DFT results

Task: estimate the PET-MAD-S 1.6 (machine-learned potential) result for Ba3Sr4 (No. 139).
Answer: G_H 4.10 GPa, isotropic Young's modulus in the Voigt–Reuss–Hill (VRH) scheme 10.78 GPa, single-crystal elastic constant C11 9.94 GPa, single-crystal elastic constant C12 9.41 GPa, single-crystal elastic constant C13 8.90 GPa and single-crystal elastic constant C33 14.61 GPa

Q: What does HSE12s give for ε-TaN (No. 189)?
A: The electronic density of states near the Fermi level (within about 0.4 eV) is 0.074 states/eV per atom.

Task: estimate the r²SCAN result for the (001) surface of A15 Fe (Pm-3n) (11.6 Å film).
Answer: electronic density of states near the Fermi level (within about 0.2 eV) 0.734 states/eV per atom, near-E_F spin polarization -66.17 % and max. atomic spin moment m_s 3.087 μ_B

Task: estimate the HSE result for the neutral point defect V_Lu in LuRhSn (No. 157) (27-atom supercell, referenced to the pure elements) (remark: doubtful: it includes the strain energy of another functional's geometry).
Answer: defect formation enthalpy ΔH_f 3.9 eV

Q: What does r2SCAN+D3(BJ) give for LaLu2AlO6 (No. 31)?
A: The ΔE_f is -3.5 eV atom⁻¹.

Q: What does N12 give for the TaW2(001) surface (No. 12) (6.1 Å thick film)?
A: The electronic density of states near the Fermi level (within about 0.2 eV) is 0.811 states/eV per atom.

Q: What does HSE give for a (10-10) thin film of Be3N2 (approx. thickness 7 Å, Mn instead of the outermost Be) (remark: doubtful: the result may owe much to the strain of another method's geometry)?
A: The ionization energy is 3.4 eV.

Task: estimate the r2SCAN+SOC result for Y2PtSi (No. 38).
Answer: volume 22 Å3/atom

Q: What does GGA-PBEsol give for the K2Na2HgAs2(11-20) surface (No. 166) (10.6 Å thick film)?
A: The ionization energy is 3.2 eV.

Q: What does r²SCAN give for cubic SrRuO3 (Pm-3m)?
A: The cell parameter a is 3.938 Å, the theoretical density is 6.434 g/cm3, the mean nearest-neighbour distance is 2.132 Å and the mean bond length at the Ru site for 6-fold coordination is 1.969 Å.
In the lab, SrRuO3 (orthorhombic, Pnma) shows a density of 6.484 g/cm³.

Task: estimate the GGA-PBEsol result for Sn3GeRuP4 (No. 1).
Answer: ΔE_f -0.2 eV atom⁻¹

Q: What does mBEEF give for the ordered Mg0.8Zn0.2Se(100) surface (No. 119) (8.3 Å thick film) (remark: doubtful: it includes the strain energy of another functional's geometry)?
A: The E_surf is 0.5 J/m^2.

Q: What does r²SCAN give for the point defect Si_Al (next to 4 Sb) in In2AlAsSb2 (No. 156) (25% Si-doped) (remark: doubtful)?
A: The total spin moment m_s of the cell is 0.199 μ_B and the max. atomic spin moment m_s is 0.045 μ_B.

Q: What does r²SCAN give for the TiB(100) surface (No. 63) (4.9 Å thick film)?
A: The E_surf is 3.5 J/m^2.

Task: estimate the HSE result for the ordered Mg0.2Zn0.8Se0.8Te0.2(010) surface (No. 44) (6.1 Å thick film).
Answer: E_surf 0.4 J/m^2

Task: estimate the GGA-PBEsol result for ordered CuAl0.75Ga0.25Se0.5Te1.5 (No. 1).
Answer: ΔE_f -0.3 eV atom⁻¹

Q: What does BEEF-vdW give for the Co5CuGa4(101) surface (No. 123) (11.1 Å thick film)?
A: The electronic density of states near the Fermi level (within about 0.2 eV) is 0.788 states/eV per atom, the near-E_F spin polarization is -37.18 % and the max. atomic spin moment m_s is 1.617 μ_B.

Task: estimate the r2SCAN+rVV10 result for the point defect Cr_Ti (site 2 of 2) in Ti2WMoC3 (No. 1) (1 out of 8) (remark: doubtful: it includes the strain energy of another functional's geometry).
Answer: substitutional energy 2.7 eV

Task: estimate the HSE12s result for the neutral point defect Zn_i in CaZnPH (No. 166) (32-atom supercell).
Answer: calculated maximum gap around the Fermi energy 0.581 eV and calculated E_gap (HOMO-LUMO) 0.581 eV

Q: What does PET-OMAD-S (machine-learned potential) give for the anti-CdCl2-type Y2C(10-11) surface (15.2 Å thick film)?
A: The E_surf is 0.9 J/m^2.

Task: estimate the GGA-PBEsol result for the (0001) surface of D024 TiPt3 (P63/mmc) (4.5 Å film).
Answer: E_surf 2.0 J/m^2

Task: estimate the r²SCAN result for ScAg2GaS4 (No. 82).
Answer: cell parameter a 5.736 Å and c-axis length 11.11 Å

Q: What does HSE give for the Pt8Ge(001) surface (No. 139) (4.0 Å thick film) (remark: doubtful: it includes the strain energy of another functional's geometry)?
A: The E_surf is 1.9 J/m^2.

Q: What does r2SCAN+D3(BJ)-ATM give for Nb2CSe2 (No. 12)?
A: The volume is 18 Å3/atom.

Task: estimate the r²SCAN result for the neutral point defect V_Sn in Cs2SnHgBr6 (No. 225) (40-atom supercell) (remark: doubtful: the moment doesn't fit the electron count, so bands are partly filled on this k-mesh).
Answer: total spin moment m_s of the cell 1 μ_B and max. atomic spin moment m_s 0.074 μ_B

Q: What does GGA-PBEsol give for the point defect Ga_Al in LaZnAl (No. 129) (1 out of 8)?
A: The electronic density of states near the Fermi level (within about 0.4 eV) is 0.815 states/eV per atom.

Q: What does N12 give for the Hf4TaN4(101) surface (No. 87) (11.4 Å thick film) (remark: doubtful: it includes the strain energy of another functional's geometry)?
A: The E_surf is 2.6 J/m^2.

Q: What does GGA-PBEsol give for ZrCoPt2 (No. 139)?
A: The ΔE_f is -0.7 eV atom⁻¹.

Task: estimate the HSE result for Na substituting for Sr in SrYIr4 (F-43m) (1 in 4).
Answer: electronic density of states near the Fermi level (within about 0.4 eV) 0.449 states/eV per atom

Q: What does HSE give for the Sc4AgCu2Ga(10-10) surface (No. 166) (4.0 Å thick film) (remark: doubtful: it includes the strain energy of another functional's geometry)?
A: The E_surf is 1.5 J/m^2.

Q: What does GGA-PBEsol give for the (100) surface of Al6AsSb5 (C2) (12.9 Å film)?
A: The E_surf is 0.6 J/m^2.

Task: estimate the r²SCAN result for the SrLaPt2P2(11-20) surface (No. 164) (8.3 Å thick film).
Answer: work function Φ 3.7 eV